Calculations on a neutral O interstitial in Ti7CuAl6 (P2/m) (28-atom cell) with OFR2 yield a density of states within about 0.4 eV of the Fermi level of 0.834 states/eV per atom. Calculations on the neutral C interstitial in WPd12 (Im-3) (simulation box of 26 atoms) with r2SCAN meta-GGA yield a density of states within about 0.4 eV of the Fermi level of 0.843 states/eV per atom. Calculations on FeSbO4 (Cmmm) with DFT (PBEsol) (remark: doubtful: it relaxed to a cell whose proportions differ from the given one's by over 8%) yield a density of states within about 0.4 eV of the Fermi level of 0.390 states/eV per atom, a spin polarisation near the Fermi level of -45.94 %, a shear modulus (Hill average) of 84.87 GPa, a Young's modulus (Hill average) of 219.6 GPa, a largest spin moment on one atom of 3.633 μB and a Poisson's ratio (Hill average) of 0.294. Calculations on SrMg2Zn2 (I4/mmm) with r²SCAN+SOC yield a density of states within about 0.4 eV of the Fermi level of 0.564 states/eV per atom. With TM, we obtain for a neutral vacant Nb site in TiNbNi2Si4 (P4mm) (simulation box of 32 atoms) a density of states within about 0.4 eV of the Fermi level of 0.620 states/eV per atom. With r2SCAN meta-GGA, we obtain for Ba2NiCu (R3m) a density of states within about 0.4 eV of the Fermi level of 0.815 states/eV per atom. Calculations on Sr2SnRuO6 (C2/m) with r2SCAN meta-GGA yield a density of states within about 0.4 eV of the Fermi level of 0.293 states/eV per atom, a spin polarisation near the Fermi level of -99.35 %, a largest spin moment on one atom of 1.450 μB and an energy of mixing from SrSnO3 and SrRuO3 in the Imma structure of 52.31 meV/atom. Calculations on Ti2Pt9In (P4/mmm) with DFT (PBEsol) yield a density of states within about 0.4 eV of the Fermi level of 0.409 states/eV per atom.